DFT results

Task: estimate the DFT-HSE06 result for FePtNi in I4mm (+2.4% biaxial strain in the (110) plane) (remark: doubtful: it relaxed to a cell whose proportions differ from the given one's by over 8%).
Answer: lowest optical-branch frequency at the BZ center (negative for an imaginary mode) 123.2 cm^-1

Task: estimate the optB88-vdW result for rock-salt PbTe.
Answer: calculated E_gap 0.9 eV
In experiments on it, the band gap is 0.29 eV (bulk).

Task: estimate the r2SCAN+D3(BJ) result for AsPd5Sc in P4/mmm, no. 123.
Answer: D(E) averaged from about 0.2 eV below to about 0.2 eV above EF 0.223 states/eV per atom

Q: What does HSE06+BSE give for AlBGa4N6 in R3, no. 146 (under uniaxial strain of -2% in the [0001] direction)?
A: The refractive index n at 589 nm with electron-hole interaction is 2.297.

Q: What does AM05 give for tetragonal MnN (uniaxially strained by +3% along [110], zero transverse strain)?
A: The magnetic moment is 0.0 μB per atom.

Q: What does DFT-r2SCAN give for CdMg2Te4Zn in P-4m2, no. 115?
A: The lowest optical-branch frequency at the BZ center (negative for an imaginary mode) is 34.96 cm^-1, the average κL at room temperature is 6.077 W/m·K, the lattice thermal conductivity perpendicular to the c axis at room temperature is 6.739 W/m·K, the c-axis lattice thermal conductivity at room temperature is 4.754 W/m·K and the direction-averaged lattice contribution to the thermal conductivity at room temperature with every element isotopically pure is 6.263 W/m·K.

Task: estimate the PET-OMAD-S (machine-learned potential) result for K2Pd3Te4 in Fmmm, no. 69.
Answer: formation energy per atom -0.6 eV per atom

Q: What does RPA@r2SCAN give for NbZn2 in I4/mmm, no. 139?
A: The formation energy per atom is -0.1 eV per atom.

Task: estimate the DFT-PBEsol result for CaInZn3 in I4mm, no. 107.
Answer: lowest optical-branch frequency at the BZ center (negative for an imaginary mode) 54.84 cm^-1

Task: estimate the HISS result for CaF4Ge in Amm2, no. 38.
Answer: calculated Eg (direct) 6.727 eV

Task: estimate the SevenNet-l3i5 (machine-learned potential) result for ZrCuIn in P63mc (remark: doubtful: it relaxed to a cell whose proportions differ from the given one's by over 8%).
Answer: formation energy per atom -0.3 eV per atom

Q: What does revTPSS give for half-Heusler AlLiSn?
A: The volume per atom is 22 Å³ per atom.

Q: What does DFT-PBEsol give for BaCaMo4O8 in Amm2 (+2.4% uniaxial strain along [001])?
A: The D(E) averaged from about 0.4 eV below to about 0.4 eV above EF is 0.310 states/eV per atom, the E(ε) − E(0) is 5.157 meV/atom and the axial stress under uniaxial loading (tensile positive) is 5.940 GPa.

Q: What does MACE-MPA-0+D3(BJ) (machine-learned potential) give for BaCaBiAsO6 in R3?
A: The volume per atom is 14 Å³ per atom.

Q: What does DFT-r2SCAN give for AlC2GaTi6 in Fm-3m, no. 225?
A: The bulk elastic modulus is 163 GPa.

Task: estimate the DFT-r2SCAN result for D019 MoCo3 in P63/mmc.
Answer: D(E) averaged from about 0.4 eV below to about 0.4 eV above EF 0.712 states/eV per atom, DOS spin polarization near EF 1.70 % and maximum atom-resolved spin moment 0.817 μ_B

Task: estimate the DFT-r2SCAN result for NbSiTa2 in Ama2, no. 40 (+1% biaxial strain in (010), no Poisson relaxation).
Answer: average nearest-neighbour interatomic distance 2.617 Å, shortest Nb–X distance (X in the first shell) 2.510 Å and maximum first-shell Nb–neighbour separation r_max 3.182 Å

Task: estimate the OFR2 result for YHfIr2 in P4/mmm.
Answer: D(E) averaged from about 0.4 eV below to about 0.4 eV above EF 0.645 states/eV per atom

Q: What does DFT-HSE06 give for FeV3 in Pm-3n, no. 223 (-0.75% equibiaxial strain in (001))?
A: The calculated E_gap is 0.0 eV.

Task: estimate the DFT-PBEsol result for GaIr2Mg in P4/mmm, no. 123 (+1.5% equibiaxial strain in (100)).
Answer: volume per atom 14 Å³ per atom

Task: estimate the DFT-r2SCAN result for CaLiSn in I4/mmm, no. 139 (remark: without LO-TO splitting).
Answer: highest Γ-point phonon frequency 393 cm^-1

Task: estimate the r2SCAN+rVV10 result for Cl6HfMn in R-3, no. 148.
Answer: volume per atom 24 Å³ per atom

Task: estimate the RPA@PBEsol result for Mn2GaB6 in R-3m (remark: doubtful: it includes the strain energy of another functional's geometry).
Answer: formation energy per atom 0.0 eV per atom

Q: What does DFT-r2SCAN give for Hf2PdRu in Fm-3m, no. 225?
A: The volume per atom is 17 Å³ per atom.